Simulation summary

| Formula | System | Functional | Remark | Result |
|---|---|---|---|---|
| monoclinic HfO2(010) between Pt(111) electrodes | Hf atom (bonded to 6 O at 2.01 to 2.23 Å and 1 Pt at 3.43 Å; 2.2 Å from the defect's centre; 2.6 Å into the monoclinic HfO2(010) from the electrode's outer plane) at an O vacancy (4.1 Å into the monoclinic HfO2(010) from the electrode's outer plane) in a stack | LAK ΔSCF on r2SCAN geometries | atoms' shifts narrowly missed their lab check; one small model of the interface; atoms move off their sites; the defect has rebonded away from its first site; the oxide's binding energies are probably too high | Hf 4f binding-energy shift from gaseous HfF$_4$ (Fermi-level reference for the solid, vacuum-level reference for the gas) -8.97 eV |
| HfO2/SiO2 on Si0.75Ge0.25(001) strained to Si | mean line of the regular Hf atoms inside the amorphous HfO2 in a stack | PBEsol ΔSCF on HSE06 geometries | one small model of the interface; the alloy is an ordered stand-in | Hf 4f ΔBE, solid (vs. Si$_{0.75}$Ge$_{0.25}$ VBM) minus HfF$_4$ gas (vs. vacuum level) -7.68 eV |
| amorphous HfO2 between TaN(001) electrodes with 4.8 more O per nm² | Hf atom (bonded to 6 O at 1.98 to 2.60 Å; 2.7 Å from the defect's centre; 2.9 Å into the amorphous HfO2 from the electrode's outer plane) at an N vacancy (0.3 Å outside the electrode's outer plane) in a stack | LAK ΔSCF on r2SCAN geometries | atoms' shifts narrowly missed their lab check; one small model of the interface; the stack has a lower, rebuilt form; includes a wider rearrangement of the stack; atoms move off their sites; a final state screened by an electron from the metal, up to 1 eV under the poorly screened one; the oxide's binding energies are probably too high | Hf 4f binding-energy shift from gaseous HfF$_4$ (Fermi-level reference for the solid, vacuum-level reference for the gas) -8.15 eV |
| monoclinic HfO$_2$(010) sandwiched between TiN(001) electrodes with an excess of 7.5 O atoms/nm² | Hf atom (bonded to 6 O at 1.94 to 2.23 Å; 2.9 Å from the defect's centre; 3.0 Å into the monoclinic HfO2(010) from the electrode's outer plane) at H on O's site (2.0 Å into the monoclinic HfO2(010) from the electrode's outer plane) in a stack | LAK ΔSCF on r2SCAN geometries | atoms' shifts narrowly missed their lab check; one small model of the interface; includes a wider rearrangement of the stack; atoms move off their sites; the oxide's binding energies are probably too high | Hf 4f binding-energy shift from gaseous HfF$_4$ (Fermi-level reference for the solid, vacuum-level reference for the gas) -8.75 eV |
| Ti$_3$AlC(001)/m-HfO$_2$(001)/Ti$_3$AlC(001) stack | Hf atom (bonded to 7 O at 2.02 to 2.32 Å; bonded to the added O; 3.0 Å into the monoclinic HfO2(001) from the electrode's outer plane) at interstitial O (1.9 Å into the monoclinic HfO2(001) from the electrode's outer plane) in a stack | LAK ΔSCF on r2SCAN geometries | atoms' shifts narrowly missed their lab check; one small model of the interface; the stack's own moments are left out; a final state screened by an electron from the metal, up to 1 eV under the poorly screened one; the oxide's binding energies are probably too high | Hf 4f binding-energy shift from gaseous HfF$_4$ (Fermi-level reference for the solid, vacuum-level reference for the gas) -8.05 eV |